r2SCAN+rVV10 run on Br8CdTl6 (Fm-3m, cubic) finished: magnetic moment per atom = 0.00 μB/atom
r2SCAN+U+rVV10 run on SrLaFeTiO6 (F-43m) finished: magnetic moment per atom = 0.00 μB/atom
HSE06 hybrid DFT run on KCuZrS3 (Cmcm) finished: magnetic moment per atom = 0.00 μB/atom
r2SCAN meta-GGA run on B2Fe2Ta (P4/mbm, tetragonal) finished: magnetic moment per atom = 0.00 μB/atom
r2SCAN+rVV10 run on BeSe3Zn2 (I-4m2, tetragonal) finished: magnetic moment per atom = 0.00 μB/atom
r2SCAN meta-GGA run on Ca3O12Si3Y2 (Ia-3d, cubic) finished: magnetic moment per atom = 0.00 μB/atom
DFT (PBEsol) run on Sc3ZrO (Pm-3m) finished: magnetic moment per atom = 0.00 μB/atom
r2SCAN meta-GGA run on O5SSc2 (P21/c, monoclinic) finished: magnetic moment per atom = 0.00 μB/atom
rev-vdW-DF2 run on 3R-NbSe2 (R3m) finished: magnetic moment per atom = 0.00 μB/atom
r2SCAN+rVV10 run on Ba4InO8Sb (Cmmm, orthorhombic) finished: magnetic moment per atom = 0.00 μB/atom
r2SCAN meta-GGA run on Cs2MoS4 (Pnma, orthorhombic) finished: magnetic moment per atom = 0.00 μB/atom
r2SCAN meta-GGA run on Gd6Ni12Si4H (Im-3m) (remark: the magnetic order is undecided) finished: magnetic moment per atom = 1.86 μB/atom
r2SCAN+rVV10 run on AsHgP (R3m, rhombohedral) finished: magnetic moment per atom = 0.00 μB/atom
r2SCAN+rVV10 run on LaPtAu2 (C2/c) finished: magnetic moment per atom = 0.00 μB/atom
r2SCAN+rVV10 run on YCu4Zn2 (I4/mmm) finished: magnetic moment per atom = 0.00 μB/atom
r2SCAN meta-GGA run on Cs3IO5 (P4/nmm, tetragonal) finished: magnetic moment per atom = 0.00 μB/atom
r2SCAN meta-GGA run on AlGaO4Zn (Imma, orthorhombic) finished: magnetic moment per atom = 0.00 μB/atom
r2SCAN meta-GGA run on double perovskite AlO6Sr2Ta (Fm-3m, cubic) finished: magnetic moment per atom = 0.00 μB/atom
r2SCAN meta-GGA run on Cu3Ga2Pd4 (P-3m1, trigonal) finished: magnetic moment per atom = 0.00 μB/atom
r2SCAN meta-GGA run on Mn2RuSn3 (Cmmm, orthorhombic) finished: magnetic moment per atom = 0.00 μB/atom
r2SCAN meta-GGA run on MgPt2Si2 (C2/m) finished: magnetic moment per atom = 0.00 μB/atom
r2SCAN+rVV10 run on Li6MgGa2 (P-3m1) finished: magnetic moment per atom = 0.00 μB/atom
r2SCAN meta-GGA run on Ir3NiSi2 (P21/m, monoclinic) finished: magnetic moment per atom = 0.00 μB/atom
r2SCAN meta-GGA run on chalcopyrite As2SnZn finished: magnetic moment per atom = 0.00 μB/atom
r2SCAN meta-GGA run on As3Sc4Se (R-3m, rhombohedral) finished: magnetic moment per atom = 0.00 μB/atom
r2SCAN meta-GGA run on Rh5Ti6W (Cmmm, orthorhombic) finished: magnetic moment per atom = 0.00 μB/atom
r2SCAN meta-GGA run on FePd2 (I4/mmm, tetragonal) finished: magnetic moment per atom = 1.30 μB/atom
r2SCAN+U run on Ag3O12V4 (P2/c, monoclinic) (remark: the magnetic order is undecided) finished: magnetic moment per atom = 0.05 μB/atom
r2SCAN meta-GGA run on KMo2O8Sb (P-1, triclinic) finished: magnetic moment per atom = 0.00 μB/atom
r2SCAN meta-GGA run on beta-MnNi finished: magnetic moment per atom = 2.40 μB/atom
r2SCAN meta-GGA run on CuLaPbS3 (Pnma, orthorhombic) finished: magnetic moment per atom = 0.00 μB/atom
r2SCAN+rVV10 run on ordered W0.75Mo0.25Se2 (P-6m2, hexagonal) finished: magnetic moment per atom = 0.00 μB/atom